DFT results

Within r2SCAN+rVV10, Hf0.5Zr0.5O2 in the tetragonal P42/nmc phase with 6.25% titanium substitution on the cation sublattice (epitaxially strained to the (001) plane of the polar phase at +1% biaxial strain, in its own lowest-energy orientation, single Hf15Zr15Ti2O64 SQS) (remark: not checked against measurements; the tetragonal cell is distorted, and is tetragonal only on average) is found to have a calculated energy band gap (counting any defect levels) of 3.89 eV.